Simulation summary

r²SCAN predicts that Rb2(N3)Br [R-3m] (window: 80 400) has a strongest Raman line between 80 and 400 cm⁻¹ of 113 cm⁻¹, a scattering efficiency of the strongest Raman line between 80 and 400 cm⁻¹ of 372.1 10⁻⁹ per cm and steradian, a scattering efficiency of all the Raman lines between 80 and 400 cm⁻¹, longitudinal ones aside of 375.9 10⁻⁹ per cm and steradian, a share of the strongest Raman line between 80 and 400 cm⁻¹ in the area of all above 50 cm⁻¹, longitudinal ones aside of 92 % and a highest vibration at Γ, without the longitudinal shift of 2144 cm⁻¹.